Simulation summary

| Crystal | Symmetry | Case | Functional | Remark | ⁶⁹Ga isotropic hyperfine coupling [MHz] | Ga-69 dipolar hyperfine constant A<sub>dip</sub> (A∥ = A<sub>iso</sub> + 2A_dip) [MHz] |
|---|---|---|---|---|---|---|
| wurtzite gallium(III) nitride | No. 186 | Pt replacing Ga, charge +1, spin 1, about Cs symmetry, nucleus: Ga with 4 N at 1.93 to 1.96 Å, 3.22 Å from the atom with the most spin | DD-PBE0 on HSE06 geometries | the ground state is unsure; the isotropic part lacks core polarization | -17.8 | 0.67 |